Computed values

| compound | symmetry | functional | E_mix (ref. Si3GeO8 and Hf3GeO8, both C2/m) [meV per atom] | hole effective mass mh* harmonically averaged over directions [mₑ] |
|---|---|---|---|---|
| triclinic HfSi2GeO8 | P-1 | GGA-PBEsol | 74.30 | 1.552 |